First-principles data

We ran r²SCAN on orthorhombic TiAu$_{4}$ intermetallic (Pnma) (+1.5% biaxial strain in the (001) plane) (remark: doubtful) and found that its strain-induced change in total energy is 5.624 meV atom⁻¹.
We ran PET-OMat-S (machine-learned potential) on Y5Ti3N8 (R-3m) (+1.6% uniaxial strain along [1-100]) and found that its strain-induced change in total energy is 2.865 meV atom⁻¹ and its σ$_{uniaxial}$ (tensile > 0) is 4.590 GPa.
We ran r²SCAN on Al4CO4 (Cmc21) (+2% biaxial strain in the (001) plane, other dimensions held) (remark: doubtful: two programs disagree under PBEsol) and found that its strain-induced change in total energy is 9.782 meV atom⁻¹.
When wolframite-type MnMoO4 (P2/c) (-0.75% biaxial strain in the (001) plane) is calculated with MACE-MPA-0 (machine-learned potential), the strain-induced change in total energy is 0.781 meV atom⁻¹ and the mean in-plane stress (negative in compression) is -1.390 GPa.
When hexagonal La$_{2}$O$_{2}$S (-2% uniaxial strain along [1-100]) is calculated with r²SCAN, the strain-induced change in total energy is 3.199 meV atom⁻¹ and the σ$_{uniaxial}$ (tensile > 0) is -2.377 GPa.
When trigonal strontium bismuth oxide SrBi$_{2}$O$_{6}$ (P-31m) (+1% uniaxial strain along [11-20]) is calculated with MACE-MPA-0+D3(BJ) (machine-learned potential), the strain-induced change in total energy is 0.546 meV atom⁻¹ and the σ$_{uniaxial}$ (tensile > 0) is 1.085 GPa.
We ran rigid-ion Morse (force field) on hexagonal Gd2O3 (P-3m1) (+1.6% biaxial strain in the (11-20) plane, other dimensions held) and found that its strain-induced change in total energy is 10.21 meV atom⁻¹ and its mean in-plane stress (negative in compression) is 2.991 GPa.
We ran r2SCAN+D3(BJ) on orthorhombic hafnium selenide HfSe$_{3}$ (Cmcm) (-1% biaxial strain in the (010) plane) and found that its strain-induced change in total energy is 2.074 meV atom⁻¹ and its mean in-plane stress (negative in compression) is -1.405 GPa.
When wurtzite InSb (+1.2% uniaxial strain along [0001]) is calculated with LDA, the strain-induced change in total energy is 0.968 meV atom⁻¹ and the σ$_{uniaxial}$ (tensile > 0) is 0.987 GPa.
We ran r²SCAN on orthorhombic Hf$_{4}$TiAl$_{3}$ intermetallic (Fmmm) (+4.5% biaxial strain in the (001) plane) (remark: doubtful) and found that its strain-induced change in total energy is 36.22 meV atom⁻¹.
We ran PBEsol on cubic antiperovskite Ba$_{3}$OSn (+1.5% biaxial strain in the (001) plane) and found that its strain-induced change in total energy is 3.529 meV atom⁻¹ and its mean in-plane stress (negative in compression) is 1.184 GPa.
We ran MACE-MPA-0 (machine-learned potential) on RhSn2 (I4/mcm) (+1% biaxial strain in the (001) plane) and found that its strain-induced change in total energy is 2.887 meV atom⁻¹ and its mean in-plane stress (negative in compression) is 2.260 GPa.